NbTaO$_5$ [#26] (+1.5% (010) biaxial strain) was studied in PBE (remark: doubtful), where its hole effective mass m$_h$* harmonically averaged over directions equals 5.610 m₀.

Within PBE, NbTi$_2$N$_3$ [#12] (C2/m ordering, 44% unlike pairs) is found to have a DOS within ~0.4 eV of E$_F$ of 0.444 states/eV per atom and an energy measured from that of the C2/m ordering with an unlike-pair fraction of 50% of -5.635 meV/atom.